Simulation summary

* Ba4MgTe5 (barium magnesium telluride) [I4/mmm]: PET-OMat-S (machine-learned potential) min. optical phonon freq. at Γ (imag. as negative) -129.9 cm⁻¹